Task: estimate the HSE06 hybrid DFT result for a vacancy of O next to a vacancy of Sn in rutile SnO2 (space group P42/mnm) (in its lowest form at each charge) (remark: the supercell may bias an open shell's anisotropy; not checked against measurements).
Answer: dE_f/dε_∥ ((001) biaxial strain, tension positive, charge state -1, EF = E_VBM) -179 meV/%, dE_f/dε for uniaxial stress ∥ [100] (ε > 0 in tension, q = -1, EF = E_VBM, min. over orientations) -48 meV/% and strain coefficient of the formation energy (tension positive) for uniaxial loading along [100] with free lateral relaxation, most positive over orientations, charge -1, Fermi level at EV -26 meV/%

Q: What does DD-r²SCAN give for interstitial Fe in alpha-quartz SiO2 (space group P3221) (in its lowest form at each charge) (remark: the supercell may bias an open shell's anisotropy; not checked against measurements)?
A: The dE_f/dε_∥ ((001) biaxial strain, tension positive, charge state +2, EF = E_VBM) is -43 meV/%, the dE_f/dε for uniaxial stress ∥ [100] (ε > 0 in tension, q = +2, EF = E_VBM, min. over orientations) is -37 meV/% and the strain coefficient of the formation energy (tension positive) for uniaxial loading along [100] with free lateral relaxation, most positive over orientations, charge +2, Fermi level at EV is 16 meV/%.

Q: What does HSE06 hybrid DFT give for a pair made of nitrogen incorporated on the oxygen sublattice and nitrogen incorporated on the oxygen sublattice in InGaZnO4 (space group P2/m) (with its cations ordered, in its lowest form at each charge) (remark: the supercell may bias an open shell's anisotropy; not checked against measurements)?
A: The dE_f/dε_∥ ((001) biaxial strain, tension positive, charge state -1, EF = E_VBM) is -66 meV/% and the dE_f/dε (uniaxial stress ∥ [100], tensile ε > 0, q = -1, EF = E_VBM) is -10 meV/%.

Q: What does r2SCAN meta-GGA give for molybdenum incorporated on the hafnium sublattice in monoclinic HfO2 (space group P21/c) (in its lowest form at each charge) (remark: the supercell may bias an open shell's anisotropy; not checked against measurements)?
A: The dE_f/dε_∥ ((001) biaxial strain, tension positive, charge state -1, EF = E_VBM) is -31 meV/% and the dE_f/dε (uniaxial stress ∥ [100], tensile ε > 0, q = -1, EF = E_VBM) is -67 meV/%.

Q: What does r2SCAN meta-GGA give for Ni on Al's site in α-Al2O3 (space group R-3c) (in its lowest form at each charge) (remark: the supercell may bias an open shell's anisotropy; not checked against measurements)?
A: The dE_f/dε_∥ ((001) biaxial strain, tension positive, charge state -1, EF = E_VBM) is -200 meV/% and the dE_f/dε (uniaxial stress ∥ [100], tensile ε > 0, q = -1, EF = E_VBM) is -71 meV/%.

Q: What does r2SCAN meta-GGA give for cobalt incorporated on the hafnium sublattice in ordered Hf0.5Zr0.5O2 (space group Pc) (an ordered alloy, in its lowest form at each charge) (remark: the supercell may bias an open shell's anisotropy; not checked against measurements)?
A: The dE_f/dε_∥ ((001) biaxial strain, tension positive, charge state -1, EF = E_VBM) is 30 meV/% and the dE_f/dε (uniaxial stress ∥ [100], tensile ε > 0, q = -1, EF = E_VBM) is 3 meV/%.

Q: What does r2SCAN meta-GGA give for interstitial C in β-Si3N4 (space group P63/m) (in its lowest form at each charge) (remark: the supercell may bias an open shell's anisotropy; not checked against measurements)?
A: The biaxial strain coefficient of the formation energy, (001) plane, tensile strain positive, charge state q = 0 is -127 meV/%, the dE_f/dε for uniaxial stress ∥ [100] (ε > 0 in tension, q = 0, min. over orientations) is -90 meV/% and the highest slope of formation energy vs. tensile strain among defect orientations, uniaxial stress along [100], charge 0 is 21 meV/%.

Task: estimate the DD-r²SCAN result for molybdenum incorporated on the gallium sublattice in monoclinic Ga2O3 (in its lowest form at each charge) (remark: the supercell may bias an open shell's anisotropy; not checked against measurements).
Answer: dE_f/dε_∥ ((001) biaxial strain, tension positive, charge state +1, EF = E_VBM) -79 meV/% and dE_f/dε (uniaxial stress ∥ [100], tensile ε > 0, q = +1, EF = E_VBM) -5 meV/%

Q: What does HSE06 hybrid DFT give for a pair made of nitrogen incorporated on the oxygen sublattice and magnesium incorporated on the titanium sublattice in anatase TiO2 (in its lowest form at each charge) (remark: the supercell may bias an open shell's anisotropy; not checked against measurements)?
A: The biaxial strain coefficient of the formation energy, (001) plane, tensile strain positive, charge state q = 0 is -149 meV/%, the dE_f/dε for uniaxial stress ∥ [100] (ε > 0 in tension, q = 0, min. over orientations) is -123 meV/% and the highest slope of formation energy vs. tensile strain among defect orientations, uniaxial stress along [100], charge 0 is 5 meV/%.

Q: What does r2SCAN meta-GGA give for molybdenum incorporated on the germanium sublattice in rutile GeO2 (in its lowest form at each charge) (remark: the supercell may bias an open shell's anisotropy; not checked against measurements)?
A: The dE_f/dε_∥ ((001) biaxial strain, tension positive, charge state +1, EF = E_VBM) is -55 meV/% and the dE_f/dε (uniaxial stress ∥ [100], tensile ε > 0, q = +1, EF = E_VBM) is -15 meV/%.

Task: estimate the DD-r²SCAN result for an oxygen–hafnium divacancy in zircon-type HfSiO4 (in its lowest form at each charge) (remark: the supercell may bias an open shell's anisotropy; not checked against measurements).
Answer: dE_f/dε_∥ ((001) biaxial strain, tension positive, charge state -3, EF = E_VBM) -92 meV/%, dE_f/dε for uniaxial stress ∥ [100] (ε > 0 in tension, q = -3, EF = E_VBM, min. over orientations) -56 meV/% and strain coefficient of the formation energy (tension positive) for uniaxial loading along [100] with free lateral relaxation, most positive over orientations, charge -3, Fermi level at EV -32 meV/%

Q: What does HSE06 hybrid DFT give for an oxygen-site vacancy in hexagonal La2O3 (in its lowest form at each charge) (remark: the supercell may bias an open shell's anisotropy; not checked against measurements)?
A: The dE_f/dε_∥ ((001) biaxial strain, tension positive, charge state +1, EF = E_VBM) is -58 meV/% and the dE_f/dε (uniaxial stress ∥ [100], tensile ε > 0, q = +1, EF = E_VBM) is -10 meV/%.